DFT results

At the rev-vdW-DF2 level, monolayer SnS2 on monolayer ZrS2 (parallel, AbC BcA stacking) (stacking notation starts at the bottom, capitals mark anions, common in-plane lattice imposed on the layers) (remark: not checked against measurements) shows a valence band edge Ev relative to the vacuum above the top surface of -6.676 eV and a CBM energy referenced to the top-surface vacuum level of -5.638 eV.
According to r²SCAN, an In atom (neighbours O at 2.06, 2.07, 2.13, 2.18 and 2.21 Å; nearest metal Ga at 3.08 Å; 4.65 Å from the defect) at an O vacancy (charge +1; the missing O was bonded to 1 In and 3 Ga; nearest metals Ga at 1.8 Å, Ga at 2.1 Å, Ga at 2.5 Å, In at 2.5 Å and Ga at 3.2 Å) in In-Ga-Zn oxide (amorphous, 1:4:1 metal atomic ratio) (remark: a learned potential made the glass; this form is never the stable one in HSE06) has a s-projected atomic spin population (PAW sphere) of 0.003 electrons, a p component of the local spin magnetization in the PAW sphere of 0.000 electrons and a d spin density integrated over the atom's PAW sphere of 0.001 electrons.
According to rev-vdW-DF2//r2SCAN+rVV10, InMe3 adsorbed on hydroxylated monoclinic HfO2(-111), with 2.3 terminal OH, 2.3 bridging OH and 2.3 H2O per nm² (associative (non-dissociative) adsorption at 0.76 nm⁻²) (remark: not checked against measurements; a bond of the surface opens) has an adsorption energy E_ads (negative = exothermic) of -0.77 eV.
According to HSE06 ΔSCF on r2SCAN geometries, the nearest metal to an H on metal at an O vacancy holding one H (charge +1) in amorphous InGaZnO4 cooled from the melt at 3 K/ps (remark: not checked against measurements; a learned potential made the glass; most sites include a lasting rearrangement of the glass) has a Ga 2p binding energy shift scatter (1σ, 9 sites where the selected atom is Ga) of 0.22 eV.
According to harmonic transition-state theory on rev-vdW-DF2, the elementary step BH2Cl* + * → BH2* + Cl* on Mo(321) (remark: this method missed its lab check on barriers) has a log10 kf(200 °C) in s⁻¹ of 12.8, a log10 kf(300 °C) in s⁻¹ of 12.8, a log10 kf(400 °C) in s⁻¹ of 12.9, a log10 of the reverse rate constant in s⁻¹ at 300 °C, per site at unit coverages of -1.4 and a log10 of the fraction of gas-phase collisions with the surface that lead to reaction at 300 °C of 0.0.
According to PBE0-D3(BJ)//ωB97X-D3(BJ), the reaction PdOF(g) → PdF(g) + O(g) (remark: not checked against measurements) has a D_0 of 2.85 eV.
At the ωB97M-V//ωB97X-D3(BJ) level, the gas-phase dissociation InFBr⁺ → InBr⁺ + F (remark: not checked against measurements) shows a 0 K dissociation energy of 3.68 eV.
According to HSE06 (partly with r2SCAN force constants) + T-matrix and Boltzmann transport, Pb at a substitutional site in diamond cubic Si (defect charge q = 0, n_def = 1 × 10^20 cm^-3, T = 300 K, RTA solution) (remark: the same calculation in r2SCAN missed its lab check) has a frequency up to which the spectral thermal conductivity integrates to 50% of κ_lat of 3.8 THz and a phonon mean-free-path threshold below which 50% of heat conduction occurs of 84 nm.